DFT results

Ba1 Mg2 Sb2 [No. 164] / AMSET without the carriers' screening of phonons (r2SCAN's bands fitted to HSE06's, with spin-orbit coupling) / μ_h (AMSET, 900 K) 18 cm²/(V s) / maximum p-type power factor at 900 K from AMSET 11.8 μW/(cm K²) / p-type Seebeck coefficient S (10¹⁹ cm⁻³, 900 K, AMSET) 394 μV K⁻¹ / ZT_max (p-type, T = 900 K, κ_ph assumed) 0.68 / μ_h (AMSET, 900 K, second-best axis) 19 cm²/(V s) / Fröhlich scattering rate for holes in the pristine material at 900 K 192.6 per ps
As4 Sr3 [No. 43], temperature: 900, carriers: holes, doping: 19 / AMSET, without screening, in r2SCAN with spin-orbit coupling / μ_h (AMSET, 900 K) 2 cm²/(V s) / p-type Seebeck coefficient S (10¹⁹ cm⁻³, 900 K, AMSET) 547 μV K⁻¹ / maximum p-type power factor at 900 K from AMSET 5.4 μW/(cm K²)